{"formula": "iridium triantimonide (110) [Im-3]/copper tantalum sulfide (110) [P-43m]", "xc": "r²SCAN+rVV10", "minimum distance across the interface d_min [Å]": 2.42}
{"formula": "yttrium disilicide (001) [I4_1/amd]/copper aluminum ditelluride (001) [I-42d]", "xc": "r²SCAN+rVV10", "minimum distance across the interface d_min [Å]": 2.30}
{"formula": "HoMg(111) [Pm-3m]/aluminum fluoride (0001) [R-3c]", "xc": "r²SCAN+rVV10", "minimum distance across the interface d_min [Å]": 2.04, "interface dipole (ID) [eV]": -1.62}
{"formula": "tantalum(110) [Im-3m]/RbLaO2(10-14) [R-3m]", "xc": "r²SCAN+rVV10", "minimum distance across the interface d_min [Å]": 1.98, "interface dipole (ID) [eV]": 4.34}
{"formula": "CoGa3(100) [P4_2/mnm]/cadmium selenide (110) [F-43m], fit 2", "xc": "r²SCAN+rVV10", "minimum distance across the interface d_min [Å]": 2.34, "interface dipole (ID) [eV]": -0.648}
{"formula": "zirconium carbide (100) [Fm-3m]/ErAuSn(100) [F-43m]", "xc": "r²SCAN+rVV10", "minimum distance across the interface d_min [Å]": 2.11, "interface dipole (ID) [eV]": 0.149}
{"formula": "LaMg3(100) [Fm-3m]/lanthanum stannate (100) [Fd-3m]", "xc": "r²SCAN+rVV10", "minimum distance across the interface d_min [Å]": 2.26}
{"formula": "YCu5(0001) [P6/mmm]/cadmium sulfide (111)B [F-43m], fit 2", "xc": "r²SCAN+rVV10", "minimum distance across the interface d_min [Å]": 2.32, "interface dipole (ID) [eV]": -0.812}
{"formula": "tantalum disilicide (10-11) [P6_422]/zinc monoarsenide (100) [Pbca]", "xc": "r²SCAN+rVV10", "minimum distance across the interface d_min [Å]": 2.37, "interface dipole (ID) [eV]": -0.481}
{"formula": "YCo5(0001) [P6/mmm]/Sb2Te2Se(0001) [R-3m]", "xc": "r²SCAN+rVV10", "minimum distance across the interface d_min [Å]": 2.55, "interface dipole (ID) [eV]": 0.142}
{"formula": "tantalum disulfide (0001) [P6_3/mmc]/dicalcium germanide (100) [Pnma]", "xc": "r²SCAN+rVV10", "minimum distance across the interface d_min [Å]": 2.60, "interface dipole (ID) [eV]": 3.55}
{"formula": "ThIr5(0001) [P6/mmm]/germanium difluoride (101) [P2_12_12_1]", "xc": "r²SCAN+rVV10", "minimum distance across the interface d_min [Å]": 2.35, "interface dipole (ID) [eV]": 0.155}
{"formula": "Fm-3m BaS(100) on P3121 GeO2(01-11), fit 2", "xc": "r²SCAN+rVV10", "minimum distance across the interface d_min [Å]": 1.73}
{"formula": "Gd2BiO2(001) [I4/mmm]/cadmium telluride (110) [F-43m]", "xc": "r²SCAN+rVV10", "minimum distance across the interface d_min [Å]": 3.18, "interface dipole (ID) [eV]": -0.831}
{"formula": "erbium(0001) [P6_3/mmc]/CdZnTe2(112) [P-4m2] [zincblende (110)], fit 3", "xc": "r²SCAN+rVV10", "minimum distance across the interface d_min [Å]": 2.92, "interface dipole (ID) [eV]": -0.873}
{"formula": "molybdenum dioxide (101) [P4_2/mnm]/zinc selenide (110) [F-43m]", "xc": "r²SCAN+rVV10", "minimum distance across the interface d_min [Å]": 1.91, "interface dipole (ID) [eV]": -0.791}
{"formula": "scandium monosilicide (010) [Cmcm]/hafnium oxide (11-1) [P2_1/c]", "xc": "r²SCAN+rVV10", "minimum distance across the interface d_min [Å]": 1.99, "interface dipole (ID) [eV]": -0.646}
{"formula": "pentatungsten trisilicide (110) [I4/mcm]/aluminum arsenate (01-12) [P3_121]", "xc": "r²SCAN+rVV10", "minimum distance across the interface d_min [Å]": 1.92, "interface dipole (ID) [eV]": -1.33}
{"formula": "tungsten diboride (0001) [P6_3/mmc]/Cu2CdGeTe4(001) [I-42m]", "xc": "r²SCAN+rVV10", "minimum distance across the interface d_min [Å]": 2.59, "interface dipole (ID) [eV]": 0.251}
{"formula": "yttrium monosilicide (111) [Cmcm]/Bi2TeO5(100) [Aem2], fit 2", "xc": "r²SCAN+rVV10", "minimum distance across the interface d_min [Å]": 2.12, "interface dipole (ID) [eV]": 0.257}
{"formula": "gold(110) [Fm-3m]/Sr2In2O5(100) [Ima2], fit 2", "xc": "r²SCAN+rVV10", "minimum distance across the interface d_min [Å]": 2.02}
{"formula": "SmRh(110) [Pm-3m]/arsenic trisulfide (010) [P2_1/c]", "xc": "r²SCAN+rVV10", "minimum distance across the interface d_min [Å]": 2.29, "interface dipole (ID) [eV]": -1.40}
{"formula": "bismuth(01-12) [R-3m]/chromium disilicide (10-10) [P6_222]", "xc": "r²SCAN+rVV10", "minimum distance across the interface d_min [Å]": 2.65}
{"formula": "P-3m1 PdTe2(0001) on Fm-3m Rb2TeCl6(111)", "xc": "r²SCAN+rVV10", "minimum distance across the interface d_min [Å]": 3.65, "interface dipole (ID) [eV]": 0.229}
{"formula": "Sb2Te(0001) [P-3m1]/silicon diselenide (100) [Ibam]", "xc": "r²SCAN+rVV10", "minimum distance across the interface d_min [Å]": 3.64, "interface dipole (ID) [eV]": 0.183}
{"formula": "platinum silicide (011) [Pnma]/cadmium diphosphide (100) [Pna2_1]", "xc": "r²SCAN+rVV10", "minimum distance across the interface d_min [Å]": 2.28, "interface dipole (ID) [eV]": 1.10}
{"formula": "Im-3m Nb(110) on Ia-3d Y3Al5O12(110)", "xc": "r²SCAN+rVV10", "minimum distance across the interface d_min [Å]": 1.98}
{"formula": "Pm-3m TiIr3(110) on Pnma Ca2GeO4(010)", "xc": "r²SCAN+rVV10", "minimum distance across the interface d_min [Å]": 1.94, "interface dipole (ID) [eV]": 2.11}
{"formula": "dinickel silicide (001) [Pnma]/SrBi2O4(100) [C2/m]", "xc": "r²SCAN+rVV10", "minimum distance across the interface d_min [Å]": 1.65, "interface dipole (ID) [eV]": 2.76}
{"formula": "dititanium oxide (0001) [P-3m1]/yttrium oxyfluoride (0001) [R-3m]", "xc": "r²SCAN+rVV10", "minimum distance across the interface d_min [Å]": 2.10, "interface dipole (ID) [eV]": 2.33}
{"formula": "Fm-3m Pd(111) on R3m InSe(0001)", "xc": "r²SCAN+rVV10", "minimum distance across the interface d_min [Å]": 2.44, "interface dipole (ID) [eV]": 0.640}
{"formula": "gold(111) [Fm-3m]/zirconia(210) [Pca2_1]", "xc": "r²SCAN+rVV10", "minimum distance across the interface d_min [Å]": 2.23, "interface dipole (ID) [eV]": 0.594}